{"formula": "UAsTe", "sg": "P4/nmm", "case": "face: (0 0 1)", "xc": "PET-OMat, on slabs that it relaxed and DFT didn't", "mean surface energy γ of the equilibrium morphology, with slab geometries optimised by an ML potential alone [J/m2]": 0.40, "percentage of total facet area on the dominant form of the equilibrium habit, from slabs relaxed by a machine-learned force field (MLFF) alone [%]": 58, "equilibrium crystal shape (ECS) flatness with MLFF-only slab relaxation": 3.44, "elongation of the equilibrium crystal shape from slabs relaxed only with a machine-learning interatomic potential": 1, "ECS sphericity from surface slabs optimised with an ML potential alone": 0.74, "{001} area fraction of the Wulff shape (slabs relaxed by MLIP only) [%]": 58}
{"formula": "Pd₂CaSb", "sg": "No. 225", "xc": "r²SCAN", "magnetic moment [μB per atom]": 0.00}
{"formula": "GaPtCa₂C₆", "sg": "No. 187", "xc": "r²SCAN", "heat of formation [eV atom⁻¹]": -0.39}
{"formula": "β-silver cadmium iodide", "sg": "No. 82", "xc": "r²SCAN+rVV10", "density ρ [g/cc]": 5.45, "ΔE vs. competing phases [meV atom⁻¹]": 18, "E_coh [eV atom⁻¹]": 2.37}
{"formula": "Cu: the Cu(111) surface with 1 O and 1 Si added, structure eebff7", "xc": "r²SCAN", "E − E_initial [eV]": -0.21}
{"formula": "Ni₃Ag/Ru(0001) surface (T = 0 °C)", "xc": "Our DFT code (PBE)", "center of the d band [eV]": -1.25, "minimum exchange energy with the second layer [eV]": 0.94, "E_ads,CO [eV]": -1.83, "vibrational frequency of the C–O stretch of CO on the atop site [cm⁻¹]": 2015}
{"formula": "In₂Ba₃O₅Cl₂", "sg": "No. 139", "xc": "HSE06", "computed VBM–CBM gap [eV]": 2.93}
{"formula": "BiCe₂N₂", "sg": "No. 139", "xc": "r²SCAN", "magnetic moment [μB per atom]": 0.00}
{"formula": "La₅Si₃N₉", "sg": "No. 64", "xc": "r²SCAN", "average volume per atom [Å3/atom]": 14.4}
{"formula": "SrBr₂ (strontium bromide)", "sg": "No. 164", "xc": "r²SCAN+U ΔSCF, scaled to measurement", "estimated position of the lowest-energy 4f–5d absorption of divalent europium [eV]": 3.06}
{"formula": "Ga₃CuLa", "sg": "No. 107", "case": "Hᵢ center", "xc": "r²SCAN", "binding energy of a single interstitial H atom [eV]": -0.27, "lattice volume expansion due to a single hydrogen interstitial [Å³]": 3.2, "change in total magnetic moment of the cell on adding one H atom [Bohr magnetons]": 0.00}
{"formula": "Lu₂NI₂F", "sg": "No. 115", "case": "(001) surface", "xc": "r²SCAN+rVV10", "surface energy [J/m2]": 0.14}
{"formula": "HfThAs", "sg": "No. 139", "xc": "r²SCAN", "magnetic moment [μB per atom]": 0.00}
{"formula": "chalcopyrite copper aluminum disulfide", "xc": "HSE06", "computed VBM–CBM gap [eV]": 3.15, "experiment": "band gap = 3.49 eV (chalcopyrite, 300 K, direct, electroreflectance)"}
{"formula": "Ta₃Ba₂Na₂O₁₀", "sg": "No. 139", "case": "(001) surface, another cut", "xc": "r²SCAN", "surface energy [J/m2]": 1.26}
{"formula": "dimerized H₂N–Si(O)–Si–H surface strained by −0.5%", "xc": "Quantum ESPRESSO (PBE, equivalent core)", "Si 2p chemical shift for the left atom [eV]": 1.17, "2p core-level shift (CLS) of the right-hand silicon atom [eV]": 0.18}
{"formula": "ZnS2", "sg": "Pa-3", "xc": "a fit to the RPA's screening (on r²SCAN's bands)", "reciprocal screening length [Å⁻¹]": 1.34}
{"formula": "orthorhombic Ba2SiO4", "sg": "Pnma", "xc": "r²SCAN", "density ρ [g/cc]": 5.44, "ΔE vs. competing phases [meV atom⁻¹]": -76, "E_coh [eV atom⁻¹]": 6.14, "experiment": "density = 5.4 g/cm³"}
{"formula": "W₆Sc₃MgN₁₂", "sg": "No. 149", "xc": "r²SCAN", "heat of formation [eV atom⁻¹]": -1.21}
{"formula": "RbLiO", "sg": "Cmce", "case": "(100) surface", "xc": "DD-RSH-CAM, with the vacuum from r²SCAN+rVV10", "E_vac − E_VBM (DD-RSH-CAM, lowest-energy surface) [eV]": 3.17, "DD-RSH-CAM electron affinity [eV]": -2.59}
{"formula": "Pd4S", "sg": "Cmcm", "xc": "r²SCAN", "density ρ [g/cc]": 9.07, "ΔE vs. competing phases [meV atom⁻¹]": 100, "E_coh [eV atom⁻¹]": 3.99, "density of states at the Fermi energy [per eV per atom]": 0.91, "experiment": "Pd4S (P-421c): density = 10.27 g/cm³ (single crystal, 298 K)"}
{"formula": "Hf2MoPd", "sg": "Fm-3m", "case": "(111) surface", "xc": "r²SCAN+rVV10", "surface energy [J/m2]": 2.67}
{"formula": "WSeBr", "sg": "No. 160", "xc": "r²SCAN+rVV10", "heat of formation [eV atom⁻¹]": -0.43}
{"formula": "NV⁻ in diamond with back Si+Si+Si, 1.1% ¹³C and 4.7% ²⁹Si", "xc": "Our DFT code (PBE, 216 sites) and PyCCE", "average number of nuclear-spin memories per center": 0.448, "FID time T2* [µs]": 1.32, "spin-echo coherence time [ms]": 0.902}
{"formula": "CuLaPbS₃", "sg": "No. 62", "xc": "r²SCAN+rVV10", "maximum eigenvalue of the hole effective-mass tensor [m₀]": 8.56, "VB1–VB2 splitting at the VBM [eV]": 0.11, "minimum CB to CB+1 separation ΔE_min around the CBM [eV]": 0.00, "smallest energy separation to the next band among states near the valence band maximum [eV]": 0.00, "energy of the lowest opposite-spin conduction state above the conduction band minimum [eV]": 0.00, "magnitude of the exchange splitting of the valence band edge [eV]": 0.00}
{"formula": "GaAs, doped with 10^19.2 cm⁻³ Be, grown at 900 °C with anion share 0.7 and 10^−1 bar of hydrogen, annealed at 400 °C", "xc": "VASP (PBEsol)", "log₁₀ of the valence-band hole concentration in cm⁻³": 19.20, "acceptor level above the valence band maximum [eV]": 0.0202, "μ − μ_sat [eV]": -0.935}
{"formula": "Ni₁₆Dy₆Ge₇", "sg": "No. 225", "xc": "r²SCAN", "remark": "4f moments left out", "magnetic moment [μB per atom]": 0.00}
{"formula": "Cs2Ag2ZrTe4", "sg": "C222", "xc": "r²SCAN+rVV10", "heat of formation [eV atom⁻¹]": -0.94}
{"formula": "InSbO₄ (indium antimonate)", "sg": "No. 113", "xc": "r²SCAN+rVV10", "density ρ [g/cc]": 6.87, "E_coh [eV atom⁻¹]": 4.58, "experiment": "InSbO4 (monoclinic): density = 6.89 g/cm³"}
{"formula": "Sn₄Ir₄Ba₃", "sg": "No. 217", "case": "(411) surface", "xc": "r²SCAN+rVV10", "surface energy [J/m2]": 1.18}
{"formula": "SiHMe2(OiPr), 250 °C", "xc": "B3LYP-D3(BJ) saddle energies with OrbMol vibrations in transition-state theory and a hole-coating simulation", "log10 hole-coating exposure (Pa·s)": 10.4, "log10 of the fractional coverage of the slower surface": -3.95}
{"formula": "AlHfPt₂", "sg": "No. 194", "case": "(0001) surface", "xc": "learned potential, on a structure that it relaxed and DFT didn't", "MLIP adsorption energy E_ads of H at the MLIP-relaxed geometry [eV]": -0.64, "MLIP adsorption energy E_ads of C at the MLIP-relaxed geometry [eV]": 1.33, "adsorption energy E_ads of CH₃ (structure optimized and energy computed with a machine-learning interatomic potential) [eV]": -0.39}